gas-phase protonolysis Sc(N(CH3)2)3 + HBr → Sc(N(CH3)2)2Br + HN(CH3)2 / collision theory for hard spheres 5 Å across (remark: not checked against measurements; no saddle was found, and the real rate may be far lower; the pair may be trapped as a complex) / upper limit to log₁₀ k at 100 °C (high-pressure limit, k in cm³ molecule⁻¹ s⁻¹): -9.5 / upper limit to log₁₀ k at 200 °C (high-pressure limit, k in cm³ molecule⁻¹ s⁻¹): -9.5 / upper limit to log₁₀ k at 300 °C (high-pressure limit, k in cm³ molecule⁻¹ s⁻¹): -9.4 / upper limit to log₁₀ k at 400 °C (high-pressure limit, k in cm³ molecule⁻¹ s⁻¹): -9.4
ligand-exchange pathway from WH2(O)Cl2 + AlH3 to WH3(O)Cl + AlH2Cl in the gas phase / collision theory for hard spheres 5 Å across (remark: not checked against measurements; no saddle was found, and the real rate may be far lower) / upper limit to log₁₀ k at 100 °C (high-pressure limit, k in cm³ molecule⁻¹ s⁻¹): -9.4 / upper limit to log₁₀ k at 200 °C (high-pressure limit, k in cm³ molecule⁻¹ s⁻¹): -9.3 / upper limit to log₁₀ k at 300 °C (high-pressure limit, k in cm³ molecule⁻¹ s⁻¹): -9.3 / upper limit to log₁₀ k at 400 °C (high-pressure limit, k in cm³ molecule⁻¹ s⁻¹): -9.2
gas-phase formation of Y(OOH)Cl2 and HCl from YCl3 and H2O2 by protonolysis / collision-limit rate theory on CCSD(T)//ωB97X-D3(BJ) (remark: the same calculation in ωB97M-V missed its lab check on rates; no saddle was found, and the real rate may be far lower) / upper limit to log₁₀ k at 100 °C (high-pressure limit, k in cm³ molecule⁻¹ s⁻¹): -9.7 / upper limit to log₁₀ k at 200 °C (high-pressure limit, k in cm³ molecule⁻¹ s⁻¹): -9.7 / upper limit to log₁₀ k at 300 °C (high-pressure limit, k in cm³ molecule⁻¹ s⁻¹): -9.6 / upper limit to log₁₀ k at 400 °C (high-pressure limit, k in cm³ molecule⁻¹ s⁻¹): -9.6
bimolecular gas-phase abstraction step SiCl3 + RuCl2(CO)3 → SiCl4 + RuCl(CO)3 / collision theory for hard spheres 5 Å across (remark: not checked against measurements; no saddle was found, and the real rate may be far lower; one step's saddle wasn't found in DFT) / upper limit to log₁₀ k at 100 °C (high-pressure limit, k in cm³ molecule⁻¹ s⁻¹): -9.6 / upper limit to log₁₀ k at 200 °C (high-pressure limit, k in cm³ molecule⁻¹ s⁻¹): -9.6 / upper limit to log₁₀ k at 300 °C (high-pressure limit, k in cm³ molecule⁻¹ s⁻¹): -9.5 / upper limit to log₁₀ k at 400 °C (high-pressure limit, k in cm³ molecule⁻¹ s⁻¹): -9.5
ligand-exchange pathway from ZrCl4 + Ga(CH3)3 to Zr(CH3)Cl3 + Ga(CH3)2Cl in the gas phase / collision-limit rate theory on r2SCAN-D4//ωB97X-D3(BJ) (remark: not checked against measurements; no saddle was found, and the real rate may be far lower) / upper limit to log₁₀ k at 100 °C (high-pressure limit, k in cm³ molecule⁻¹ s⁻¹): -13.5 / upper limit to log₁₀ k at 200 °C (high-pressure limit, k in cm³ molecule⁻¹ s⁻¹): -12.4 / upper limit to log₁₀ k at 300 °C (high-pressure limit, k in cm³ molecule⁻¹ s⁻¹): -11.6 / upper limit to log₁₀ k at 400 °C (high-pressure limit, k in cm³ molecule⁻¹ s⁻¹): -11.1